Simulation summary

At the transition-state theory on HSE06-D3(BJ)//r2SCAN+rVV10 with a ωB97M-V cluster correction level, the reaction SiH3(g) + H* → SiH4(g) (abstraction by a radical) at a surface C atom on (110) diamond surface with H coverage (A = 1.07 nm² per surface cell) (remark: r2SCAN+rVV10 missed its lab check on barriers) shows a log rate (base 10, s⁻¹ per free site) with the gas at 1 Torr as the initial state, at 700 °C of 2.2, a log rate (base 10, s⁻¹ per free site) with the gas at 1 Torr as the initial state, at 900 °C of 2.7 and a log rate (base 10, s⁻¹ per free site) with the gas at 1 Torr as the initial state, at 1100 °C of 3.1. At the DFT (PBEsol) level, the band of the bend of OH bonded to two Hf (the highest in wavenumber of 4 such; one mode per cell) at the reacting site before the step O-H* + O-MoO2Cl* → (O)2MoO2* + HCl (earlier: MoO2Cl2 binds at O-H and loses Cl as HCl) on hydroxylated monoclinic HfO2(-111), with 2.3 terminal OH and 2.3 bridging OH per nm² (1.3 nm² cell) (remark: not checked against measurements; other bonds also changed, which the equation doesn't show) shows an I_IR per cell (E ⊥ surface) of 0.0 km/mol. According to r2SCAN-D4/SMD//B3LYP-D4 with 12 explicit outer waters, the aqueous [WO2Cl2(OH)(H2O)]⁻/[WOCl2(OH)3]²⁻ couple (remark: the method's mean absolute error on like measurements is 0.30 V) has a standard half-cell reduction potential versus SHE of -0.73 V. According to DFT (r2SCAN), wurtzite GaN co-doped with Li (8.33% of cation sites) and Zr (16.7% of cation sites) (fully relaxed, single Ga36Zr8Li4N48 SQS) (remark: not checked against measurements) has a longitudinal sound velocity v_33^D of 6.92 km/s. According to HSE06-D3(BJ)//r2SCAN+rVV10, the etch reaction MgF2(s) + 2 CH3SH(g) → Mg(SCH3)2(g) + 2 HF(g) of MgF2 in its bulk form [P42/mnm] (remark: only r2SCAN+rVV10 has a lab check's verdict) has a total reaction energy per atom removed of 5.44 eV. According to r2SCAN+rVV10, the reaction Cu* + 2 Cl* + Hacnac(g) → Cu vacancy + CuCl(acnac)(g) + HCl(g) (acnac = 4-iminopent-2-en-2-olate) at a top Cu atom (originally bonded to 4 Cl) on (001) CuCl2 (surface area of 1.67 nm² per cell) (remark: this method missed its lab check on which materials etch; a lower magnetic state may exist) has a total reaction energy per atom removed of 3.00 eV. At the r2SCAN on HSE06 geometries level, a carbon–vacancy defect pair (C_Si–V_Si) in 3C-SiC [F-43m] (3C polytype, charge -1, spin 3/2, about Cs symmetry, nucleus: C with 3 Si at 1.83 Å, 3.38 Å from the atom with the most spin, mean of 2 alike) shows a spin density integrated over the atom's Voronoi cell of 0.569 electrons. According to DFT (PBEsol), the band of the symmetric C-H stretch of CH3 bonded to C (one mode per cell) at the reacting site before the step O-H* + O-Ru(EtCp)* → (O)2Ru* + EtCpH (earlier: Ru(EtCp)(dmpd) binds at O-H and loses dmpd as Hdmpd; dmpd = 2,4-dimethylpentadienyl) on amorphous SiO2 with 4.1 OH per nm² (1.5 nm² cell) (remark: such values missed their lab check in r2SCAN+rVV10; one small patch, and a learned potential made the glass) has a ν̃_harm of 2951 cm-1.